DFT results

Crystal; Case; Theory; Q_Bader of Ru (ground state) [e]; q_Bader(Ru) with the core hole (hole charge included) [e]
bare Ru(0001) slab; "surface Ru atom (bonded to H and 9 Ru, and to C of the adsorbate; level with the adsorbate-free surface's top heavy atom) beside intact adsorbed CH2, surface coverage 0.99 nm⁻²"; r²SCAN on r²SCAN+rVV10 geometries; 0.09; -0.20